Task: estimate the DFT (r2SCAN) result for Mn3P (I4mm, #107).
Answer: max. atomic moment 3.37 μB, saturation magnetisation μ_0M_s 0.00 T, magnitude of the spin polarization at the Fermi level 0.00 % and FM stabilisation energy against the most favourable competing order -48 meV per magnetic atom

Q: What does DFT (r2SCAN) give for Co13Ga3 (Amm2)?
A: The max. atomic moment is 1.89 μB, the saturation magnetisation μ_0M_s is 1.38 T, the magnitude of the spin polarization at the Fermi level is 35 % and the FM stabilisation energy against the most favourable competing order is 71 meV per magnetic atom.